Crystal	Space group	Case	experiment	Method	Remark	Result
In4SSe3Te2	R3m	-	-	HSE06+D3(BJ)	-	theoretical band gap 0.00 eV
BaRhZn2	R3m	cell parameters taken from BaRhCu2	-	SCAN	-	theoretical band gap 0.00 eV
hexagonal-diamond germanium	P6_3/mmc	-	-	DFT-HSE06	-	theoretical band gap 0.38 eV
MgPt2Zn2Ga2	R-3m	-	-	HSE12s	-	theoretical band gap 0.00 eV
VNb2	P-3m1	-	-	DFT-HSE06	-	density of states within about 0.2 eV of the Fermi level 1.261 states/eV per atom
SrCaZn2Sn2	P3m1	-	-	BEEF-vdW	-	density of states within about 0.2 eV of the Fermi level 0.159 states/eV per atom
RuCuP	F-43m	on the lattice of RuPdP	-	DFT-PBEsol	-	density of states within about 0.2 eV of the Fermi level 0.531 states/eV per atom; mean Fermi velocity 5.837 10⁵ m/s; Drude plasma energy (mean over directions) 6.302 eV; resistivity times mean free path, ρλ (mean over directions) 8.336 10⁻¹⁶ Ω m²
SnGe2Sb2Te6	R3m	at 6 GPa	-	DFT-HSE06	-	theoretical band gap 0.00 eV
monoclinic Cu2GeS3	Cc	+0.8% uniaxial strain along [001]	-	DFT-r2SCAN	-	lowest optical phonon at the zone centre (negative if imaginary) 68.54 cm⁻¹
NiPdAgIn	Pmmm	-	-	DFT-PBEsol	-	lowest optical phonon at the zone centre (negative if imaginary) 99.77 cm⁻¹
CsLiZnS2	C2/c	-	-	DFT-r2SCAN	-	theoretical band gap 3.49 eV
WTi4	C2/m	-	-	DFT (LDA)	doubtful: it includes the strain energy of another functional's geometry	energy of formation 0.02 eV/atom
cubic zinc sulphide	-	(111) in-plane biaxial strain of +0.5%	unstrained ZnS (sphalerite, F-43m): electron mobility = 180 cm²/(V s) (298 K); unstrained ZnS (β, zincblende, F-43m): hole mobility = 10 cm²/(V s)	PBEsol on HSE06 bands+SOC	-	electron mobility at 300 K (mean over directions) 433.0 cm²/(V s); electron mobility at 300 K (in the strained plane, on average) 436.0 cm²/(V s); electron mobility at 300 K (normal to the strained plane) 426.9 cm²/(V s); hole mobility at 300 K (mean over directions) 47.46 cm²/(V s); hole mobility at 300 K (in the strained plane, on average) 32.01 cm²/(V s); hole mobility at 300 K (normal to the strained plane) 78.38 cm²/(V s)
Sr2Li2CoO2S2	I4/mmm	-	-	DFT-HSE06	-	net moment 0.30 μB/atom
Li2ScGaTe4	I-4	-	-	DFT-PBEsol	-	bulk modulus 27 GPa
In5P3AsSb	Cm	+2.25% biaxial strain in the (001) plane	-	GW (G₀W₀@HSE06)	-	theoretical band gap 0.57 eV